First-principles data

Compound & Symmetry & System & Theory & Density of electronic states g(E) within roughly 0.2 eV on either side of the Fermi level [states/eV per atom] & Average Fermi velocity [10⁵ m/s] \\
\hline
Na & Im-3m, #229 & -0.75% (111) biaxial strain & DFT-HSE06 & 0.403 & 12.23 \\